Computed values

rev-vdW-DF2 gives the step in which adsorbed RuH2(PF3)4 and adsorbed H react to give adsorbed RuH(PF3)4 and adsorbed H2 on Ru(0001) (remark: this method puts whole depositions too far uphill; an adsorbed state has a lower form, perhaps behind a barrier; a bond is so stretched that an adsorbate may be little more than its pieces) a reaction energy (each species adsorbed separately) of -1.26 eV.

RPBE//rev-vdW-DF2 gives SiCl* → Cl* + Si* on Ni-terminated δ-Ni2Si(100) (b < a < c setting) (remark: not checked against measurements; the surface itself rearranges) a reaction energy (each species adsorbed separately) of 0.03 eV.

r2SCAN+rVV10//rev-vdW-DF2 gives Al(N(CH3)2)2Cl(ad) → Al(N(CH3)2)Cl(ad) + N(CH3)2(ad) on CoAl(110) (Al/Co-terminated) (remark: this method puts whole depositions too far uphill; the slab's lower magnetic state isn't used) a reaction energy (each species adsorbed separately) of -0.12 eV.

r2SCAN+rVV10 predicts that the reaction MoCl5 → MoCl4* + Cl* at a full inhibitor layer of benzotriazole (bound by benzotriazole → C6H5N3*; 2.0 per nm²), less one molecule per cell, on Mo (110), bare (1.54 nm² cell) (remark: not checked against measurements; other bonds change too) has a reaction energy (from the separated reactants to the adsorbed products) of -7.27 eV.

rev-vdW-DF2 gives Hf(NH)I(ads) → HfNI(ads) + H(ads) on HfN(100) with mixed Hf/N termination (remark: this method puts whole depositions too far uphill; the program warned about an electronic state) a reaction energy (each species adsorbed separately) of 0.46 eV.

r2SCAN+rVV10//rev-vdW-DF2 predicts that the reaction SiF2* → SiF* + F* on W(110) (remark: not checked against measurements) has a reaction energy (each species adsorbed separately) of -0.48 eV.

rev-vdW-DF2//r2SCAN+rVV10 predicts that the etch step *AlF + *F → AlF2(g) (the Al is an adatom, and takes F from the terrace) on RuAl(110) with 4.0 F per nm² on its terrace (1.00 nm² cell) (remark: not checked against measurements; its electronic state is in doubt; r2SCAN+rVV10's magnetism here may be an artefact; the open-shell product is less sure) has a reaction energy (to the separated products) of 2.81 eV and a desorption energy of the gaseous product of 3.23 eV.

r2SCAN+rVV10 predicts that the ligand transfer F* + Si(CH3)4 → CH3* + SiF(CH3)3, which hands CH3 to a top Al atom (originally bonded to 3 O and 3 F) on fluorinated α-Al2O3(0001) with 15.3×10¹⁴ F/cm² (1.37 nm² cell) (remark: not checked against measurements; a surface atom is also pulled from its site; the product has a lower form) has a reaction energy (from the separated reactants to the separated products) of 2.66 eV and a desorption energy of the gaseous product of 0.82 eV.

rev-vdW-DF2 predicts that AlCl* + H* → Al* + HCl* on Al/Sc-terminated Al3Sc(111) (remark: this method puts whole depositions too far uphill) has a reaction energy (each species adsorbed separately) of 1.73 eV.

optB88-vdW//r2SCAN+rVV10 gives the reaction N-H* + SiCl4 → N-SiCl3* + HCl on amorphous Si3N4 with 4.3 NH2 and 4.3 NH per nm² (1.16 nm² cell) (remark: not checked against measurements; its edge-sharing tetrahedra may be unusually reactive; one patch of a glass that a learned potential made; the slab has a lower form) a reaction energy (from the separated reactants to the separated products) of -0.63 eV.

r2SCAN+rVV10//rev-vdW-DF2 gives the dissociation of adsorbed PO into adsorbed O and P on Rh(211) (remark: not checked against measurements; the slab's lower magnetic state isn't used) a reaction energy (each species adsorbed separately) of -0.03 eV.

r2SCAN+rVV10//rev-vdW-DF2 predicts that the reaction Al(CH3CH(CH2)CH3)(CH3CH(CH3)O)* → Al(CH3CH(CH2)CH3)* + CH3CH(CH3)O* on Al-terminated γ-TiAl(110) (remark: this method puts whole depositions too far uphill; the slab's lower magnetic state isn't used) has a reaction energy (each species adsorbed separately) of 0.23 eV.

r2SCAN+rVV10 predicts that the reaction [C2F3O2]* + Mo(CO)6 → [C2F3O2]Mo(CO)5* + CO at a full inhibitor layer of CF3COOH (bound by CF3COOH + OH* → C2O2F3* + H2O; 3.4 per nm²), less one molecule per cell, on amorphous SiO2 film surface with an areal OH density of 4.1/nm² (1.45 nm² cell) (remark: not checked against measurements; one patch of a glass that a learned potential made; the slab has a lower form) has a reaction energy (from the separated reactants to the adsorbed products) of 0.58 eV.

optB88-vdW//rev-vdW-DF2 predicts that surface decomposition of CHCHCHCCH* to CHCCHCHC* + H* on the Si termination of NbSi2(10-12) (remark: not checked against measurements) has a reaction energy (each species adsorbed separately) of 0.15 eV.

optB88-vdW//r2SCAN+rVV10 gives the reaction O-H* + MoF6 → O-MoF5* + HF on amorphous WO3 with 4.1 OH per nm² (a model of tungsten's native oxide) (1.46 nm² cell) (remark: not checked against measurements; one patch of a glass that a learned potential made) a reaction energy (from the separated reactants to the separated products) of -0.39 eV.

optB88-vdW//rev-vdW-DF2 predicts that *SiO → *O + *Si on TiSi2(111) (C54 phase, Si-terminated) (remark: not checked against measurements; the surface itself rearranges) has a reaction energy (each species adsorbed separately) of -0.06 eV.